Simulation summary

We ran RPA@r2SCAN on hexagonal close-packed Ir and found that its energy relative to the fcc structure is 77.52 meV/atom.

We ran RPA@r2SCAN on hexagonal close-packed Pb (initial structure: hcp) (remark: doubtful: it includes the strain energy of another functional's geometry) and found that its energy relative to the fcc structure is 25.23 meV/atom.